First-principles data

1. AuAsSe (P21/m), 4.5 GPa: r2SCAN meta-GGA calculated band gap 0.00 eV
2. Pb2Cs2AsP (R3m): r2SCAN50 calculated band gap 2.05 eV
3. V2TiReS8 (Pm): PBEsol+DMFT calculated band gap 0.00 eV
4. Al7Ni2Nb2Ta (Cm), under biaxial strain of +1% in the (100) plane: r2SCAN meta-GGA calculated band gap 0.00 eV
5. SrGeS3 (Pm-3m): PBEsol+SOC calculated band gap 0.00 eV
6. W2CrSe4Te2 (P3m1), +0.75% biaxial strain in the (0001) plane: HSE06 hybrid DFT calculated band gap 1.14 eV
7. PdNiK4S4 (C2/m), under biaxial strain of -1.2% in the (001) plane: HSE06 hybrid DFT calculated band gap 2.30 eV
8. CrNa3O8 (I-42m): HSE06 hybrid DFT calculated band gap 3.74 eV
9. WSe3O12 (C2), [001] axis strained uniaxially by -2%: r2SCAN meta-GGA calculated band gap 0.48 eV
10. In6Al2Sb3As5 (R3m): DFT (PBEsol) calculated band gap 0.00 eV
11. Cs2MgCoAg2S4 (C222): HSE06 hybrid DFT calculated band gap 2.92 eV
12. Ir3RhPt2 (P3m1): HSE06 hybrid DFT calculated band gap 0.00 eV